Computed values

When AgCl3 [#166] is calculated with BEEF-vdW, the volume is 28 Å³/atom. We ran PET-OMat-S (machine-learned potential) on Mn2SiMoC4 [#156] and found that its volume is 11 Å³/atom. When BeCd3Te4 [#8] is calculated with LDA, the volume is 30 Å³/atom. When Hf2CS MAX phase is calculated with SevenNet-l3i5 (machine-learned potential), the volume is 15 Å³/atom.